DFT results

baddeleyite (ZrO2), Si_Zr–Ti_Zr, charge +1, spin 1/2, about C1 symmetry, nucleus: Zr with 7 O at 2.04 to 2.27 Å, 2.24 Å from the atom with the most spin; HSE (remark: a lower, rearranged state exists; the isotropic part is numerically unsure by about 3 MHz; the isotropic part lacks core polarization); ⁹¹Zr Fermi contact term A_iso: 6.11 MHz